| Compound | System | Theory | Remark | Result |
|---|---|---|---|---|
| H/Si(100)-(2×1) (1 ML, one H per dimer atom) | C atom (in C10H24MoN3; bonded to 3 H and N; one of 2 alike) of the adsorbed product of the step Si-H* + Mo(NtBu)2(NMe2)2 → Si-Mo(NtBu)2(NMe2)* + HNMe2, θ = 0.85 nm⁻² | r²SCAN ΔSCF on r²SCAN+rVV10 geometries | not checked against measurements; the product may have lower forms | core-level C 1s binding-energy shift (relative to C bonded to 3 H and N in gaseous Mo(NtBu)2(NMe2)2) -0.13 eV; initial-state part of the C 1s shift (relative to C bonded to 3 H and N in gaseous Mo(NtBu)2(NMe2)2) 1.05 eV; final-state (screening) part of the C 1s shift (relative to C bonded to 3 H and N in gaseous Mo(NtBu)2(NMe2)2) -1.18 eV |
| amorphous InGaZnO4 with a low mass density of 5.53 g cm⁻³ | O atom (bonded to 2 In and 1 Zn; 3.43 Å from the defect) at an O vacancy holding one H (charge +1; as H on metal; the missing O was bonded to 3 In and 1 Ga; nearest metals Ga at 1.9 Å, In at 2.3 Å, In at 2.4 Å, In at 2.5 Å and In at 3.0 Å) | DFT (r2SCAN) | such values missed their lab check; a learned potential made the glass | ¹⁷O quadrupole coupling C_Q (eQV_zz/h) 4.45 MHz; EFG asymmetry parameter η 0.71 |
| methylated amorphous SiO2 (a model of SiOCH), with 2.8 Si-CH3 and 1.4 OH per nm², carrying the product of O-H* + Ru(dmbd)(CO)3 → O-Ru(CO)3(dmbd·H)* | reaction Ru(CO)3(dmbd·H)* + H2 → Ru(CO)2(dmbd·H)(H2)* + CO, A = 1.45 nm², P = 10 Pa | transition-state theory on HSE06-D3(BJ)//r²SCAN+rVV10 | not checked against measurements; one patch of a glass that a learned potential made; the ligand could probably leave far faster unaided; the saddle may be that of another motion; the slab may have a lower form; with estimated vibrations | log10 of the net rate per site in s⁻¹ at 150 °C, ignoring competing reactions -12.7; log10 of the net rate per site in s⁻¹ at 250 °C, ignoring competing reactions -9.5; log10 of the net rate per site in s⁻¹ at 350 °C, ignoring competing reactions -7.4; log10 of the net rate per site in s⁻¹ at 450 °C, ignoring competing reactions -5.8 |
| the gas-phase ion-pair formation e⁻ + SiH2(NMe2) → SiH(NMe2)⁺ + H⁻ + e⁻ | - | r²SCAN-D4//ωB97X-D3(BJ) | not checked against measurements | reaction threshold energy from thermochemistry at 0 K 9.48 eV |